single Cu adatom on Cu(100) with a 3:1 Cu:Mo mixed surface layer by PBEsol (remark: not checked against measurements; the added element's arrangement is assumed) -> Ea for hopping along the fast-diffusion direction 0.559 eV, Ea (exchange mechanism, adatom with surface atom) 0.833 eV
single Ru adatom on Mo(110) with 0.25 ML Zn substituted into the top layer by RPBE (remark: not checked against measurements; the added element's arrangement is assumed) -> Ea for hopping along the fast-diffusion direction 1.187 eV, Ea (exchange mechanism, adatom with surface atom) 0.910 eV
Mo/Ru(0001) (single Mo adatom, 0.25 ML N) by RPBE (remark: not checked against measurements; the added element's arrangement is assumed) -> Ea for hopping along the fast-diffusion direction 0.713 eV
single Cu adatom on W(110) with 0.25 ML Ir substituted into the top layer by PBEsol (remark: not checked against measurements; the added element's arrangement is assumed) -> Ea for hopping along the fast-diffusion direction 0.408 eV